Simulation summary

LAK on r²SCAN geometries run on amorphous InGaZnO4 of low density (5.24 g/cm³), Zn atom (bonded to 4 O at 1.93 to 2.09 Å), defect-free, quenched sample 5 (remark: such values missed their lab check; a learned potential made the glass) finished: zinc-67 quadrupolar coupling C_Q = -23.3 MHz